HISS run on NbCr3Al2C2 (space group No. 156), -3% biaxial strain in the (0001) plane, other dimensions held finished: energy relative to the unstrained structure = 37.26 meV per atom, mean in-plane stress (negative in compression) = -18.21 GPa